Calculated properties

Compound; System; Theory; Remark; Result
methyl-functionalized amorphous SiO2 (model of SiOCH) with 2.8 Si-CH3/nm² and 1.4 OH/nm²; reaction C-H* + RuO4 → C-(RuO4·H)*, 1.45 nm² surface unit cell, gas-phase pressure of 10 Pa; transition-state theory on ωB97M-V//r2SCAN+rVV10; "r2SCAN+rVV10 missed its lab check on sticking probabilities; a lower, reacted state exists; its electronic state is in doubt; one patch of a glass that a learned potential made; the slab may have a lower form"; "log10 of the net rate per site in s⁻¹, ignoring competing reactions (150 °C) -9.0; log10 of the net rate per site in s⁻¹, ignoring competing reactions (250 °C) -7.3; log10 of the net rate per site in s⁻¹, ignoring competing reactions (350 °C) -6.1; log10 of the net rate per site in s⁻¹, ignoring competing reactions (450 °C) -5.2"
amorphous HfO2 surface with an OH density of 6.7 nm⁻²; "reaction O-H* + HfCp(NMe2)3 → O-Hf(C5H5)(NMe2)2* + HNMe2 (HfCp(NMe2)3 = (cyclopentadienyl)tris(dimethylamido)hafnium) at a full inhibitor layer of bis(dimethylamino)dimethylsilane (bound by SiMe2(NMe2)2 + H* → SiC4H12N* + C2H7N; 1.7 per nm²), less one molecule per cell,, 1.19 nm² surface unit cell, gas-phase pressure of 10 Pa"; transition-state theory on r2SCAN+rVV10; "not checked against measurements; from a constrained structure, not a true saddle; one patch of a glass that a learned potential made; with estimated vibrations"; "log10 of the net rate per site in s⁻¹, ignoring competing reactions (150 °C) 2.5; log10 of the net rate per site in s⁻¹, ignoring competing reactions (250 °C) 1.4; log10 of the net rate per site in s⁻¹, ignoring competing reactions (350 °C) 0.0"
TiN(111) surface with 1 ML of F at the lattice positions of the next N layer; reaction Ru(tmm)(CO)3 → Ru(tmm)(CO)2* + CO (Ru(tmm)(CO)3 = tricarbonyl(trimethylenemethane)ruthenium), 0.93 nm² surface unit cell, gas-phase pressure of 10 Pa; transition-state theory on optB88-vdW//r2SCAN+rVV10; "r2SCAN+rVV10 missed its lab check on sticking probabilities; a higher saddle may lie on the way"; "log10 of the net rate per site in s⁻¹, ignoring competing reactions (150 °C) -14.7; log10 of the net rate per site in s⁻¹, ignoring competing reactions (250 °C) -11.7; log10 of the net rate per site in s⁻¹, ignoring competing reactions (350 °C) -9.7; log10 of the net rate per site in s⁻¹, ignoring competing reactions (450 °C) -8.1"
clean tungsten (110) surface; "reaction [C2H3O2]* + Mo(MeCp)(CO)2(NO) → [C2H3O2]Mo(MeCp)(CO)(NO)* + CO (Mo(MeCp)(CO)2(NO) = dicarbonyl(methylcyclopentadienyl)(nitrosyl)molybdenum) at a full inhibitor layer of acetic acid (bound by AcOH → C2H3O2* + ½ H2; 7.4 per nm²), less one molecule per cell,, 1.48 nm² surface unit cell, gas-phase pressure of 10 Pa"; transition-state theory on r2SCAN+rVV10; "not checked against measurements; an unconfirmed saddle; with estimated vibrations"; "log10 of the net rate per site in s⁻¹, ignoring competing reactions (150 °C) -26.4; log10 of the net rate per site in s⁻¹, ignoring competing reactions (250 °C) -22.3; log10 of the net rate per site in s⁻¹, ignoring competing reactions (350 °C) -19.5"
clean copper (111) surface; "reaction HfI4 → HfI3* + I* at a full inhibitor layer of butanethiol (bound by BuSH → C4H9S* + ½ H2; 6.1 per nm²), 1.48 nm² surface unit cell, gas-phase pressure of 10 Pa"; transition-state theory on rev-vdW-DF2//r2SCAN+rVV10; "not checked against measurements; a higher saddle may lie on the way; a product has no bond to the surface, and might desorb; an inhibitor lifts off the surface, over an unknown barrier; an unconfirmed saddle; includes a rearrangement of the surface; the inhibitors move aside, over an unknown barrier; with estimated vibrations"; "log10 of the net rate per site in s⁻¹, ignoring competing reactions (150 °C) -22.3; log10 of the net rate per site in s⁻¹, ignoring competing reactions (250 °C) -18.3; log10 of the net rate per site in s⁻¹, ignoring competing reactions (350 °C) -15.6"
a-Si3N4 with an areal density of 4.3 per nm² for NH2 and 4.3 per nm² for NH; "reaction [C2F3O2]* + Ru(EtCp)2 → EtCp* + [C2F3O2]Ru(EtCp) (Ru(EtCp)2 = bis(ethylcyclopentadienyl)ruthenium) at a full inhibitor layer of CF3COOH (bound by CF3COOH + NH2* → C2O2F3* + NH3; 3.4 per nm²), less one molecule per cell,, 1.16 nm² surface unit cell, gas-phase pressure of 10 Pa"; transition-state theory on r2SCAN+rVV10; "not checked against measurements; from a constrained structure, not a true saddle; its edge-sharing tetrahedra may be unusually reactive; one patch of a glass that a learned potential made; the final products' energy is unknown; the slab has a lower form; with estimated vibrations"; "log10 of the net rate per site in s⁻¹, ignoring competing reactions (150 °C) -50.7; log10 of the net rate per site in s⁻¹, ignoring competing reactions (250 °C) -41.3; log10 of the net rate per site in s⁻¹, ignoring competing reactions (350 °C) -34.9"
clean ruthenium (0001) surface; "reaction [C5H8N]* + Ru(EtCp)2 → EtCp* + [C5H8N]Ru(EtCp)* (Ru(EtCp)2 = bis(ethylcyclopentadienyl)ruthenium) at a full inhibitor layer of pentanenitrile (bound by BuCN → C5H8N* + ½ H2; 2.5 per nm²), 1.57 nm² surface unit cell, gas-phase pressure of 10 Pa"; transition-state theory on rev-vdW-DF2//r2SCAN+rVV10; "not checked against measurements; from a constrained structure, not a true saddle; the final products' energy is unknown; with estimated vibrations"; "log10 of the net rate per site in s⁻¹, ignoring competing reactions (150 °C) -41.1; log10 of the net rate per site in s⁻¹, ignoring competing reactions (250 °C) -33.5; log10 of the net rate per site in s⁻¹, ignoring competing reactions (350 °C) -28.4"
amorphous Al2O3 surface with an OH density of 7.2 nm⁻²; reaction O-H* + Ru(EtCp)(dmpd) → O-Ru(EtCp)* + Hdmpd (Ru(EtCp)(dmpd) = (2,4-dimethylpentadienyl)(ethylcyclopentadienyl)ruthenium), 1.11 nm² surface unit cell, gas-phase pressure of 10 Pa; transition-state theory on ωB97M-V//r2SCAN+rVV10; "r2SCAN+rVV10 missed its lab check on sticking probabilities; crowded by its periodic images; one patch of a glass that a learned potential made; the slab has a lower form"; "log10 of the net rate per site in s⁻¹, ignoring competing reactions (150 °C) -4.5; log10 of the net rate per site in s⁻¹, ignoring competing reactions (250 °C) -3.7; log10 of the net rate per site in s⁻¹, ignoring competing reactions (350 °C) -3.5; log10 of the net rate per site in s⁻¹, ignoring competing reactions (450 °C) -3.4"
clean molybdenum (110) surface; "reaction MoCl5 → MoCl4* + Cl* at a full inhibitor layer of 1-octanethiol (bound by OctSH → C8H17S* + ½ H2; 5.9 per nm²), less one molecule per cell,, 1.54 nm² surface unit cell, gas-phase pressure of 10 Pa"; transition-state theory on r2SCAN+rVV10; "not checked against measurements; each molecule is taken to wait as the bound ion; from a constrained structure, not a true saddle; the adsorbed precursor is ionized, so this holds only at about one per cell; the inhibitors move aside, over an unknown barrier; the reference layer relaxed to a lower form; the top may be a constrained point on the way into the layer; with estimated vibrations"; "log10 of the net rate per site in s⁻¹, ignoring competing reactions (250 °C) 1.7; log10 of the net rate per site in s⁻¹, ignoring competing reactions (400 °C) 1.9; log10 of the net rate per site in s⁻¹, ignoring competing reactions (550 °C) 1.4"